Relaxed structures from a DFT study of these cases:
- a 2-atom Re cluster on bare Si(100), with buckled dimers (p(2×2))
- a single Re adatom on bare Si(100), with buckled dimers (p(2×2))
- a 3-atom Re cluster on bare Si(100), with buckled dimers (p(2×2))

They can include metastable forms and reference structures, such as a clean host or a free molecule. Learned potentials proposed many of the starting structures, and made any amorphous part.

A slab (H16ReSi56, net moment 1 μB), relaxed in r2SCAN+rVV10 with the first 32 atoms held:
73
Lattice="10.8715 0 0 0 10.8715 0 0 0 27.7" pbc="T T F"
H 0.814 0.798 2.007
H 6.227 0.815 2
H 1.92 1.904 2.007
H 7.338 1.927 2
H 3.515 3.532 2.007
H 8.969 3.509 2
H 4.622 4.638 2.007
H 10.08 4.621 2
H 6.25 6.233 2.007
H 0.791 6.251 2
H 7.356 7.34 2.007
H 1.903 7.362 2
H 3.533 8.945 2
H 8.951 8.968 2.007
H 4.644 10.056 2
H 10.057 10.074 2.007
Si 0 0 2.928
Si 5.436 0 2.928
Si 2.718 2.718 2.928
Si 8.154 2.718 2.928
Si 0 5.436 2.928
Si 5.436 5.436 2.928
Si 2.718 8.154 2.928
Si 8.154 8.154 2.928
Si 4.077 1.359 4.287
Si 9.513 1.359 4.287
Si 1.359 4.077 4.287
Si 6.795 4.077 4.287
Si 4.077 6.795 4.287
Si 9.513 6.795 4.287
Si 1.359 9.513 4.287
Si 6.795 9.513 4.287
Si 8.134 0.014 5.646
Si 5.462 2.678 5.638
Si 2.711 5.43 5.622
Si 8.164 5.438 5.641
Si 2.732 10.86 5.647
Si 10.849 2.739 5.65
Si 0.025 8.136 5.652
Si 5.408 8.197 5.651
Si 1.366 1.367 6.941
Si 4.088 4.06 6.912
Si 6.804 6.835 6.936
Si 9.521 9.526 6.942
Si 1.382 6.755 7.041
Si 6.773 1.329 7.086
Si 9.514 4.109 7.062
Si 4.073 9.544 7.096
Si 5.438 5.443 8.221
Si 10.869 0.03 8.258
Si 2.738 2.709 8.262
Si 8.157 8.208 8.281
Si 8.084 2.793 8.412
Si 2.779 8.065 8.43
Si 0.031 5.427 8.468
Si 5.432 10.86 8.55
Si 1.001 9.121 9.501
Si 9.41 1.363 9.674
Si 9.541 6.912 9.73
Si 4.11 1.555 9.785
Si 1.357 3.931 9.763
Si 6.639 4.107 9.755
Si 4.242 6.768 9.776
Si 6.846 9.413 9.812
Si 3.437 4.703 10.484
Si 7.457 6.154 10.481
Re 0.107 10.833 10.771
Si 2.149 0.956 10.89
Si 8.484 10.531 11.104
Si 0.211 2.482 11.248
Si 5.896 7.718 11.21
Si 10.121 8.636 11.215
Si 5.04 3.182 11.254

A slab (H16ReSi56, net moment 1 μB), relaxed in PBEsol with the first 32 atoms held:
73
Lattice="10.8715 0 0 0 10.8715 0 0 0 27.7" pbc="T T F"
H 0.814 0.798 2.007
H 6.227 0.815 2
H 1.92 1.904 2.007
H 7.338 1.927 2
H 3.515 3.532 2.007
H 8.969 3.509 2
H 4.622 4.638 2.007
H 10.08 4.621 2
H 6.25 6.233 2.007
H 0.791 6.251 2
H 7.356 7.34 2.007
H 1.903 7.362 2
H 3.533 8.945 2
H 8.951 8.968 2.007
H 4.644 10.056 2
H 10.057 10.074 2.007
Si 0 0 2.928
Si 5.436 0 2.928
Si 2.718 2.718 2.928
Si 8.154 2.718 2.928
Si 0 5.436 2.928
Si 5.436 5.436 2.928
Si 2.718 8.154 2.928
Si 8.154 8.154 2.928
Si 4.077 1.359 4.287
Si 9.513 1.359 4.287
Si 1.359 4.077 4.287
Si 6.795 4.077 4.287
Si 4.077 6.795 4.287
Si 9.513 6.795 4.287
Si 1.359 9.513 4.287
Si 6.795 9.513 4.287
Si 8.135 0.014 5.64
Si 5.463 2.676 5.633
Si 10.848 2.742 5.646
Si 2.71 5.432 5.615
Si 8.162 5.443 5.639
Si 2.734 10.857 5.641
Si 0.028 8.131 5.65
Si 5.404 8.199 5.654
Si 1.369 1.367 6.929
Si 4.089 4.064 6.9
Si 6.805 6.839 6.94
Si 9.522 9.522 6.933
Si 1.39 6.756 7.036
Si 6.774 1.326 7.075
Si 9.521 4.12 7.053
Si 4.067 9.546 7.098
Si 10.867 0.031 8.241
Si 2.744 2.711 8.249
Si 5.432 5.446 8.217
Si 8.165 8.208 8.283
Si 8.067 2.82 8.38
Si 2.768 8.068 8.433
Si 0.046 5.426 8.461
Si 5.441 10.855 8.537
Si 0.91 9.048 9.482
Si 9.361 1.334 9.602
Si 6.629 4.106 9.744
Si 9.591 6.945 9.72
Si 4.147 1.576 9.761
Si 1.357 3.914 9.757
Si 4.246 6.777 9.771
Si 6.845 9.407 9.809
Si 3.459 4.681 10.429
Si 7.478 6.17 10.414
Re 0.087 10.839 10.731
Si 2.143 0.957 10.77
Si 8.445 10.588 11.107
Si 0.162 2.452 11.184
Si 5.913 7.707 11.211
Si 5.053 3.178 11.278
Si 10.041 8.688 11.264

A slab (H16ReSi56, net moment 1 μB), relaxed in rev-vdW-DF2 with the first 32 atoms held:
73
Lattice="10.8715 0 0 0 10.8715 0 0 0 27.7" pbc="T T F"
H 0.814 0.798 2.007
H 6.227 0.815 2
H 1.92 1.904 2.007
H 7.338 1.927 2
H 3.515 3.532 2.007
H 8.969 3.509 2
H 4.622 4.638 2.007
H 10.08 4.621 2
H 6.25 6.233 2.007
H 0.791 6.251 2
H 7.356 7.34 2.007
H 1.903 7.362 2
H 3.533 8.945 2
H 8.951 8.968 2.007
H 4.644 10.056 2
H 10.057 10.074 2.007
Si 0 0 2.928
Si 5.436 0 2.928
Si 2.718 2.718 2.928
Si 8.154 2.718 2.928
Si 0 5.436 2.928
Si 5.436 5.436 2.928
Si 2.718 8.154 2.928
Si 8.154 8.154 2.928
Si 4.077 1.359 4.287
Si 9.513 1.359 4.287
Si 1.359 4.077 4.287
Si 6.795 4.077 4.287
Si 4.077 6.795 4.287
Si 9.513 6.795 4.287
Si 1.359 9.513 4.287
Si 6.795 9.513 4.287
Si 5.46 2.68 5.648
Si 2.712 5.429 5.627
Si 8.137 0.013 5.656
Si 10.851 2.737 5.661
Si 8.162 5.442 5.652
Si 0.025 8.137 5.664
Si 5.407 8.196 5.666
Si 2.731 10.859 5.657
Si 4.086 4.064 6.931
Si 1.363 1.359 6.966
Si 6.804 6.836 6.965
Si 9.522 9.525 6.97
Si 6.772 1.327 7.098
Si 9.519 4.113 7.076
Si 1.385 6.751 7.052
Si 4.07 9.547 7.119
Si 10.85 0.041 8.304
Si 2.744 2.703 8.286
Si 5.432 5.445 8.256
Si 8.165 8.204 8.319
Si 8.076 2.804 8.421
Si 0.042 5.424 8.492
Si 2.77 8.062 8.454
Si 5.443 10.853 8.577
Si 0.948 9.069 9.551
Si 9.371 1.365 9.723
Si 4.142 1.572 9.815
Si 1.365 3.924 9.797
Si 6.643 4.108 9.79
Si 4.247 6.783 9.823
Si 9.581 6.933 9.771
Si 6.862 9.417 9.858
Si 3.448 4.706 10.534
Si 7.483 6.159 10.522
Re 0.112 10.827 10.817
Si 2.169 0.94 10.904
Si 8.438 10.595 11.208
Si 0.165 2.496 11.283
Si 5.067 3.175 11.339
Si 5.904 7.731 11.288
Si 10.063 8.662 11.348

A slab (H16ReSi56), relaxed in r2SCAN+rVV10 with the first 32 atoms held:
73
Lattice="10.8715 0 0 0 10.8715 0 0 0 27.7" pbc="T T F"
H 0.814 0.798 2.007
H 6.227 0.815 2
H 1.92 1.904 2.007
H 7.338 1.927 2
H 3.515 3.532 2.007
H 8.969 3.509 2
H 4.622 4.638 2.007
H 10.08 4.621 2
H 6.25 6.233 2.007
H 0.791 6.251 2
H 7.356 7.34 2.007
H 1.903 7.362 2
H 3.533 8.945 2
H 8.951 8.968 2.007
H 4.644 10.056 2
H 10.057 10.074 2.007
Si 0 0 2.928
Si 5.436 0 2.928
Si 2.718 2.718 2.928
Si 8.154 2.718 2.928
Si 0 5.436 2.928
Si 5.436 5.436 2.928
Si 2.718 8.154 2.928
Si 8.154 8.154 2.928
Si 4.077 1.359 4.287
Si 9.513 1.359 4.287
Si 1.359 4.077 4.287
Si 6.795 4.077 4.287
Si 4.077 6.795 4.287
Si 9.513 6.795 4.287
Si 1.359 9.513 4.287
Si 6.795 9.513 4.287
Si 8.126 0.027 5.619
Si 0.04 8.113 5.619
Si 5.46 2.694 5.652
Si 10.831 2.769 5.655
Si 2.709 5.445 5.657
Si 8.18 5.399 5.658
Si 5.384 8.194 5.655
Si 2.754 10.845 5.658
Si 9.519 9.506 6.842
Si 1.337 1.356 6.888
Si 6.797 6.816 6.888
Si 4.087 4.066 6.955
Si 6.807 1.347 7.07
Si 9.511 4.087 7.142
Si 1.362 6.791 7.073
Si 4.066 9.514 7.142
Si 8.2 8.167 8.165
Si 10.858 10.826 8.165
Si 5.457 0.03 8.501
Si 8.124 2.697 8.501
Si 0.026 5.467 8.517
Si 2.686 8.128 8.517
Si 2.367 2.359 8.717
Si 5.795 5.786 8.717
Re 4.092 4.061 9.261
Si 9.626 1.301 9.662
Si 9.48 6.949 9.69
Si 6.852 9.399 9.662
Si 1.204 9.545 9.69
Si 4.335 1.585 9.932
Si 6.568 3.818 9.932
Si 1.624 4.335 9.903
Si 3.819 6.529 9.903
Si 8.882 10.143 10.546
Si 2.274 0.616 10.554
Si 0.685 2.273 10.635
Si 7.537 5.879 10.555
Si 5.881 7.468 10.635
Si 10.46 8.565 11.171
Si 4.987 3.166 11.591
Si 3.207 4.946 11.597

A slab (H16ReSi56), relaxed in PBEsol with the first 32 atoms held:
73
Lattice="10.8715 0 0 0 10.8715 0 0 0 27.7" pbc="T T F"
H 0.814 0.798 2.007
H 6.227 0.815 2
H 1.92 1.904 2.007
H 7.338 1.927 2
H 3.515 3.532 2.007
H 8.969 3.509 2
H 4.622 4.638 2.007
H 10.08 4.621 2
H 6.25 6.233 2.007
H 0.791 6.251 2
H 7.356 7.34 2.007
H 1.903 7.362 2
H 3.533 8.945 2
H 8.951 8.968 2.007
H 4.644 10.056 2
H 10.057 10.074 2.007
Si 0 0 2.928
Si 5.436 0 2.928
Si 2.718 2.718 2.928
Si 8.154 2.718 2.928
Si 0 5.436 2.928
Si 5.436 5.436 2.928
Si 2.718 8.154 2.928
Si 8.154 8.154 2.928
Si 4.077 1.359 4.287
Si 9.513 1.359 4.287
Si 1.359 4.077 4.287
Si 6.795 4.077 4.287
Si 4.077 6.795 4.287
Si 9.513 6.795 4.287
Si 1.359 9.513 4.287
Si 6.795 9.513 4.287
Si 8.124 0.03 5.619
Si 5.46 2.694 5.65
Si 10.82 2.779 5.648
Si 0.04 8.114 5.617
Si 5.375 8.205 5.648
Si 2.709 5.445 5.654
Si 8.182 5.399 5.651
Si 2.755 10.844 5.651
Si 9.519 9.507 6.842
Si 1.338 1.367 6.865
Si 6.787 6.816 6.865
Si 4.088 4.066 6.95
Si 6.806 1.348 7.068
Si 9.506 4.092 7.141
Si 1.363 6.791 7.067
Si 4.062 9.52 7.141
Si 8.188 8.161 8.157
Si 10.865 10.837 8.157
Si 5.449 0.037 8.496
Si 8.117 2.705 8.496
Si 0.024 5.47 8.507
Si 2.684 8.13 8.507
Si 2.371 2.365 8.693
Si 5.789 5.783 8.694
Re 4.092 4.062 9.264
Si 9.631 1.317 9.649
Si 6.836 9.394 9.649
Si 9.49 6.961 9.679
Si 1.193 9.536 9.679
Si 4.349 1.604 9.93
Si 6.55 3.805 9.93
Si 1.629 4.345 9.886
Si 3.809 6.526 9.886
Si 2.279 0.617 10.51
Si 7.537 5.875 10.51
Si 8.904 10.122 10.458
Si 0.692 2.28 10.63
Si 5.874 7.462 10.63
Si 10.464 8.562 11.185
Si 4.979 3.175 11.616
Si 3.207 4.947 11.59

A slab (H16ReSi56), relaxed in rev-vdW-DF2 with the first 32 atoms held:
73
Lattice="10.8715 0 0 0 10.8715 0 0 0 27.7" pbc="T T F"
H 0.814 0.798 2.007
H 6.227 0.815 2
H 1.92 1.904 2.007
H 7.338 1.927 2
H 3.515 3.532 2.007
H 8.969 3.509 2
H 4.622 4.638 2.007
H 10.08 4.621 2
H 6.25 6.233 2.007
H 0.791 6.251 2
H 7.356 7.34 2.007
H 1.903 7.362 2
H 3.533 8.945 2
H 8.951 8.968 2.007
H 4.644 10.056 2
H 10.057 10.074 2.007
Si 0 0 2.928
Si 5.436 0 2.928
Si 2.718 2.718 2.928
Si 8.154 2.718 2.928
Si 0 5.436 2.928
Si 5.436 5.436 2.928
Si 2.718 8.154 2.928
Si 8.154 8.154 2.928
Si 4.077 1.359 4.287
Si 9.513 1.359 4.287
Si 1.359 4.077 4.287
Si 6.795 4.077 4.287
Si 4.077 6.795 4.287
Si 9.513 6.795 4.287
Si 1.359 9.513 4.287
Si 6.795 9.513 4.287
Si 8.124 0.03 5.627
Si 0.04 8.115 5.63
Si 5.456 2.698 5.664
Si 10.829 2.772 5.664
Si 2.712 5.442 5.668
Si 8.178 5.401 5.667
Si 5.382 8.197 5.664
Si 2.753 10.847 5.667
Si 1.336 1.36 6.909
Si 6.794 6.818 6.909
Si 9.516 9.509 6.858
Si 4.087 4.067 6.985
Si 6.804 1.35 7.085
Si 1.364 6.79 7.088
Si 9.509 4.09 7.157
Si 4.064 9.517 7.157
Si 8.202 8.168 8.194
Si 10.858 10.824 8.194
Si 5.455 0.03 8.523
Si 8.124 2.7 8.523
Si 0.022 5.47 8.538
Si 2.685 8.133 8.538
Si 2.363 2.354 8.753
Si 5.8 5.791 8.753
Re 4.093 4.061 9.303
Si 9.624 1.304 9.699
Si 9.493 6.961 9.73
Si 6.85 9.402 9.699
Si 1.193 9.533 9.73
Si 1.613 4.338 9.935
Si 3.816 6.541 9.935
Si 4.346 1.583 9.972
Si 6.571 3.808 9.972
Si 2.275 0.604 10.606
Si 7.551 5.879 10.606
Si 8.892 10.134 10.588
Si 0.675 2.274 10.711
Si 5.88 7.479 10.711
Si 10.481 8.545 11.268
Si 4.996 3.158 11.665
Si 3.195 4.96 11.65

A slab (H16Re2Si56), relaxed in r2SCAN+rVV10 with the first 32 atoms held:
74
Lattice="10.8715 0 0 0 10.8715 0 0 0 27.7" pbc="T T F"
H 0.814 0.798 2.007
H 6.227 0.815 2
H 1.92 1.904 2.007
H 7.338 1.927 2
H 3.515 3.532 2.007
H 8.969 3.509 2
H 4.622 4.638 2.007
H 10.08 4.621 2
H 6.25 6.233 2.007
H 0.791 6.251 2
H 7.356 7.34 2.007
H 1.903 7.362 2
H 3.533 8.945 2
H 8.951 8.968 2.007
H 4.644 10.056 2
H 10.057 10.074 2.007
Si 0 0 2.928
Si 5.436 0 2.928
Si 2.718 2.718 2.928
Si 8.154 2.718 2.928
Si 0 5.436 2.928
Si 5.436 5.436 2.928
Si 2.718 8.154 2.928
Si 8.154 8.154 2.928
Si 4.077 1.359 4.287
Si 9.513 1.359 4.287
Si 1.359 4.077 4.287
Si 6.795 4.077 4.287
Si 4.077 6.795 4.287
Si 9.513 6.795 4.287
Si 1.359 9.513 4.287
Si 6.795 9.513 4.287
Si 8.138 0.026 5.643
Si 5.474 2.738 5.611
Si 5.406 8.174 5.642
Si 2.694 10.838 5.611
Si 0.007 2.731 5.666
Si 2.71 5.425 5.666
Si 8.172 5.413 5.658
Si 0.028 8.132 5.658
Si 6.777 6.795 6.939
Si 9.514 9.526 6.94
Si 1.399 1.355 6.969
Si 6.79 1.398 7.03
Si 4.084 4.034 6.968
Si 4.034 9.52 7.029
Si 9.521 4.052 7.09
Si 1.387 6.784 7.09
Si 4.918 0.518 8.169
Si 3.2 2.236 8.205
Si 8.106 8.199 8.241
Si 5.463 5.398 8.3
Si 0.037 10.845 8.3
Si 8.16 2.703 8.491
Si 10.729 5.579 8.457
Si 2.733 8.147 8.491
Si 6.715 9.606 9.556
Si 9.459 1.151 9.802
Si 6.868 4.213 9.788
Si 4.289 6.851 9.802
Si 9.344 6.964 9.806
Si 1.223 9.441 9.788
Si 1.173 4.27 9.965
Si 0.595 2.085 10.531
Si 3.357 4.843 10.532
Re 5.052 0.385 10.555
Re 2.872 2.565 10.627
Si 2.761 0.146 10.697
Si 5.291 2.676 10.696
Si 6.252 7.602 10.95
Si 8.708 10.062 10.952
Si 7.836 5.829 11.268
Si 10.478 8.475 11.266
Si 6.545 9.762 11.934

A slab (H16Re2Si56, net moment 1 μB), relaxed in r2SCAN+rVV10 with the first 32 atoms held:
74
Lattice="10.8715 0 0 0 10.8715 0 0 0 27.7" pbc="T T F"
H 0.814 0.798 2.007
H 6.227 0.815 2
H 1.92 1.904 2.007
H 7.338 1.927 2
H 3.515 3.532 2.007
H 8.969 3.509 2
H 4.622 4.638 2.007
H 10.08 4.621 2
H 6.25 6.233 2.007
H 0.791 6.251 2
H 7.356 7.34 2.007
H 1.903 7.362 2
H 3.533 8.945 2
H 8.951 8.968 2.007
H 4.644 10.056 2
H 10.057 10.074 2.007
Si 0 0 2.928
Si 5.436 0 2.928
Si 2.718 2.718 2.928
Si 8.154 2.718 2.928
Si 0 5.436 2.928
Si 5.436 5.436 2.928
Si 2.718 8.154 2.928
Si 8.154 8.154 2.928
Si 4.077 1.359 4.287
Si 9.513 1.359 4.287
Si 1.359 4.077 4.287
Si 6.795 4.077 4.287
Si 4.077 6.795 4.287
Si 9.513 6.795 4.287
Si 1.359 9.513 4.287
Si 6.795 9.513 4.287
Si 8.28 10.746 5.527
Si 0.076 8.078 5.619
Si 2.725 0.015 5.655
Si 5.506 2.647 5.688
Si 10.818 2.786 5.655
Si 2.757 5.398 5.683
Si 8.139 5.429 5.655
Si 5.368 8.208 5.656
Si 6.966 1.187 6.822
Si 1.341 1.423 6.923
Si 6.73 6.812 6.923
Si 9.583 9.442 6.906
Si 4.109 4.043 7.129
Si 9.44 4.087 7.105
Si 1.387 6.767 7.084
Si 4.067 9.587 7.106
Si 10.837 0.031 8.181
Si 8.122 8.189 8.181
Si 5.541 0.075 8.384
Si 8.083 2.612 8.384
Re 5.682 2.477 8.495
Si 10.777 5.513 8.469
Si 2.641 8.249 8.469
Si 2.272 2.446 8.82
Si 5.708 5.878 8.82
Re 3.833 4.32 9.419
Si 9.571 1.351 9.674
Si 9.394 6.97 9.69
Si 6.802 9.457 9.673
Si 1.184 9.631 9.691
Si 1.363 4.408 9.94
Si 3.746 6.79 9.939
Si 4.239 1.984 10.394
Si 6.17 3.915 10.399
Si 2.248 0.721 10.536
Si 7.433 5.907 10.537
Si 8.851 10.174 10.513
Si 0.571 2.318 10.727
Si 5.836 7.584 10.725
Si 10.419 8.606 11.146
Si 2.742 5.412 11.583
Si 4.43 3.72 11.981

A slab (H16Re2Si56, net moment 1 μB), relaxed in r2SCAN+rVV10 with the first 32 atoms held:
74
Lattice="10.8715 0 0 0 10.8715 0 0 0 27.7" pbc="T T F"
H 0.814 0.798 2.007
H 6.227 0.815 2
H 1.92 1.904 2.007
H 7.338 1.927 2
H 3.515 3.532 2.007
H 8.969 3.509 2
H 4.622 4.638 2.007
H 10.08 4.621 2
H 6.25 6.233 2.007
H 0.791 6.251 2
H 7.356 7.34 2.007
H 1.903 7.362 2
H 3.533 8.945 2
H 8.951 8.968 2.007
H 4.644 10.056 2
H 10.057 10.074 2.007
Si 0 0 2.928
Si 5.436 0 2.928
Si 2.718 2.718 2.928
Si 8.154 2.718 2.928
Si 0 5.436 2.928
Si 5.436 5.436 2.928
Si 2.718 8.154 2.928
Si 8.154 8.154 2.928
Si 4.077 1.359 4.287
Si 9.513 1.359 4.287
Si 1.359 4.077 4.287
Si 6.795 4.077 4.287
Si 4.077 6.795 4.287
Si 9.513 6.795 4.287
Si 1.359 9.513 4.287
Si 6.795 9.513 4.287
Si 8.147 0.012 5.618
Si 5.493 2.682 5.637
Si 2.693 5.368 5.627
Si 0.068 8.102 5.627
Si 5.427 8.205 5.633
Si 10.839 2.762 5.654
Si 8.185 5.389 5.655
Si 2.77 10.819 5.659
Si 1.369 1.366 6.882
Si 4.168 4.134 6.862
Si 6.805 6.82 6.871
Si 9.534 9.498 6.854
Si 6.828 1.336 7.053
Si 9.518 4.09 7.129
Si 1.389 6.779 7.099
Re 4.146 6.657 7.231
Si 4.068 9.469 7.169
Si 10.858 10.869 8.143
Si 8.162 8.214 8.184
Si 5.465 0.039 8.493
Si 8.105 2.728 8.478
Si 0.009 5.487 8.511
Si 2.635 8.155 8.611
Si 2.382 2.48 8.654
Si 5.84 5.962 8.845
Re 4.062 4.236 9.225
Si 9.611 1.344 9.638
Si 9.481 6.992 9.681
Si 6.838 9.428 9.71
Si 1.177 9.621 9.714
Si 4.318 1.668 9.859
Si 6.537 3.874 9.887
Si 1.593 4.395 9.911
Si 3.83 6.644 10.014
Si 8.887 10.178 10.528
Si 2.285 0.689 10.569
Si 0.687 2.316 10.562
Si 7.567 5.909 10.566
Si 5.912 7.526 10.828
Si 10.454 8.602 11.187
Si 4.982 3.198 11.511
Si 3.173 4.931 11.62

A slab (H16Re2Si56), relaxed in PBEsol with the first 32 atoms held:
74
Lattice="10.8715 0 0 0 10.8715 0 0 0 27.7" pbc="T T F"
H 0.814 0.798 2.007
H 6.227 0.815 2
H 1.92 1.904 2.007
H 7.338 1.927 2
H 3.515 3.532 2.007
H 8.969 3.509 2
H 4.622 4.638 2.007
H 10.08 4.621 2
H 6.25 6.233 2.007
H 0.791 6.251 2
H 7.356 7.34 2.007
H 1.903 7.362 2
H 3.533 8.945 2
H 8.951 8.968 2.007
H 4.644 10.056 2
H 10.057 10.074 2.007
Si 0 0 2.928
Si 5.436 0 2.928
Si 2.718 2.718 2.928
Si 8.154 2.718 2.928
Si 0 5.436 2.928
Si 5.436 5.436 2.928
Si 2.718 8.154 2.928
Si 8.154 8.154 2.928
Si 4.077 1.359 4.287
Si 9.513 1.359 4.287
Si 1.359 4.077 4.287
Si 6.795 4.077 4.287
Si 4.077 6.795 4.287
Si 9.513 6.795 4.287
Si 1.359 9.513 4.287
Si 6.795 9.513 4.287
Si 8.155 0.004 5.618
Si 5.506 2.668 5.633
Si 10.83 2.768 5.644
Si 2.714 5.367 5.604
Si 0.076 8.096 5.628
Si 5.415 8.22 5.628
Si 8.181 5.394 5.653
Si 2.781 10.807 5.652
Si 1.38 1.373 6.849
Si 4.192 4.13 6.854
Si 6.78 6.826 6.854
Si 9.54 9.493 6.859
Si 6.84 1.327 7.05
Si 9.512 4.092 7.121
Si 1.418 6.775 7.086
Re 4.14 6.636 7.241
Si 4.075 9.469 7.176
Si 10.869 0.019 8.129
Si 8.144 8.211 8.178
Si 5.477 0.039 8.489
Si 8.097 2.737 8.469
Si 0.004 5.5 8.476
Si 2.404 2.522 8.59
Si 2.626 8.176 8.596
Si 5.87 5.983 8.86
Re 4.064 4.256 9.224
Si 9.609 1.358 9.626
Si 9.484 6.996 9.658
Si 6.81 9.398 9.722
Si 1.16 9.615 9.709
Si 4.339 1.694 9.835
Si 6.522 3.859 9.886
Si 1.595 4.428 9.87
Si 3.848 6.674 9.959
Si 8.903 10.142 10.438
Si 2.288 0.703 10.49
Si 0.708 2.33 10.498
Si 7.584 5.895 10.547
Si 5.908 7.513 10.916
Si 10.453 8.59 11.199
Si 4.978 3.199 11.531
Si 3.18 4.921 11.597

A slab (H16Re2Si56), relaxed in rev-vdW-DF2 with the first 32 atoms held:
74
Lattice="10.8715 0 0 0 10.8715 0 0 0 27.7" pbc="T T F"
H 0.814 0.798 2.007
H 6.227 0.815 2
H 1.92 1.904 2.007
H 7.338 1.927 2
H 3.515 3.532 2.007
H 8.969 3.509 2
H 4.622 4.638 2.007
H 10.08 4.621 2
H 6.25 6.233 2.007
H 0.791 6.251 2
H 7.356 7.34 2.007
H 1.903 7.362 2
H 3.533 8.945 2
H 8.951 8.968 2.007
H 4.644 10.056 2
H 10.057 10.074 2.007
Si 0 0 2.928
Si 5.436 0 2.928
Si 2.718 2.718 2.928
Si 8.154 2.718 2.928
Si 0 5.436 2.928
Si 5.436 5.436 2.928
Si 2.718 8.154 2.928
Si 8.154 8.154 2.928
Si 4.077 1.359 4.287
Si 9.513 1.359 4.287
Si 1.359 4.077 4.287
Si 6.795 4.077 4.287
Si 4.077 6.795 4.287
Si 9.513 6.795 4.287
Si 1.359 9.513 4.287
Si 6.795 9.513 4.287
Si 8.149 0.008 5.627
Si 2.713 5.372 5.633
Si 0.071 8.101 5.642
Si 5.422 8.208 5.642
Si 5.493 2.68 5.654
Si 10.841 2.76 5.662
Si 8.173 5.398 5.672
Si 2.778 10.809 5.67
Si 1.377 1.36 6.898
Si 4.171 4.122 6.909
Si 6.777 6.824 6.904
Si 9.529 9.496 6.877
Si 6.831 1.329 7.072
Si 9.511 4.085 7.136
Si 1.403 6.765 7.115
Si 4.086 9.469 7.197
Re 4.177 6.605 7.345
Si 8.157 8.207 8.219
Si 10.861 10.868 8.172
Si 5.485 0.03 8.532
Si 8.104 2.728 8.498
Si 10.864 5.485 8.514
Si 2.631 8.169 8.627
Si 2.414 2.49 8.657
Si 5.888 5.987 8.964
Re 4.059 4.24 9.3
Si 9.599 1.337 9.682
Si 9.483 6.986 9.712
Si 6.819 9.388 9.777
Si 1.161 9.604 9.762
Si 4.336 1.65 9.914
Si 6.545 3.846 9.941
Si 1.571 4.396 9.917
Si 3.856 6.684 10.042
Si 2.291 0.661 10.625
Si 0.7 2.3 10.575
Si 8.892 10.144 10.566
Si 7.602 5.884 10.656
Si 5.911 7.53 11.046
Si 10.473 8.564 11.283
Si 5.027 3.15 11.603
Si 3.163 4.88 11.671

A slab (H16Re3Si56, net moment 1 μB), relaxed in r2SCAN+rVV10 with the first 32 atoms held:
75
Lattice="10.8715 0 0 0 10.8715 0 0 0 27.7" pbc="T T F"
H 0.814 0.798 2.007
H 6.227 0.815 2
H 1.92 1.904 2.007
H 7.338 1.927 2
H 3.515 3.532 2.007
H 8.969 3.509 2
H 4.622 4.638 2.007
H 10.08 4.621 2
H 6.25 6.233 2.007
H 0.791 6.251 2
H 7.356 7.34 2.007
H 1.903 7.362 2
H 3.533 8.945 2
H 8.951 8.968 2.007
H 4.644 10.056 2
H 10.057 10.074 2.007
Si 0 0 2.928
Si 5.436 0 2.928
Si 2.718 2.718 2.928
Si 8.154 2.718 2.928
Si 0 5.436 2.928
Si 5.436 5.436 2.928
Si 2.718 8.154 2.928
Si 8.154 8.154 2.928
Si 4.077 1.359 4.287
Si 9.513 1.359 4.287
Si 1.359 4.077 4.287
Si 6.795 4.077 4.287
Si 4.077 6.795 4.287
Si 9.513 6.795 4.287
Si 1.359 9.513 4.287
Si 6.795 9.513 4.287
Si 8.169 0.013 5.638
Si 5.436 2.713 5.584
Si 10.833 2.764 5.635
Si 8.176 5.418 5.649
Si 2.717 10.865 5.624
Si 2.695 5.458 5.688
Si 0.028 8.113 5.684
Si 5.418 8.161 5.652
Si 1.306 1.351 6.886
Si 6.823 1.435 6.95
Si 4.078 4.028 6.929
Si 6.788 6.775 6.952
Si 4.014 9.462 7.049
Si 9.554 9.546 6.983
Si 9.537 4.115 7.096
Si 1.357 6.776 7.195
Si 2.75 2.608 8.235
Si 8.237 8.096 8.247
Si 5.51 10.868 8.242
Si 5.457 5.347 8.259
Si 8.108 2.782 8.408
Si 0.135 10.816 8.363
Si 2.402 8.479 8.521
Si 10.869 5.39 8.635
Si 3.477 0.702 9.503
Si 6.628 9.215 9.519
Si 9.22 1.139 9.604
Si 3.862 6.324 9.686
Si 1.291 3.625 9.795
Si 6.805 4.187 9.76
Si 9.441 6.928 9.894
Re 4.258 8.738 10.098
Re 1.638 10.08 10.214
Si 0.477 1.401 10.427
Re 5.654 0.383 10.636
Si 5.168 2.709 10.666
Si 3.342 4.302 10.745
Si 5.886 7.092 10.674
Si 10.323 9.088 10.654
Si 8.131 10.469 11.016
Si 7.755 5.822 11.261
Si 2.541 8.216 11.742
Si 3.654 10.488 11.705
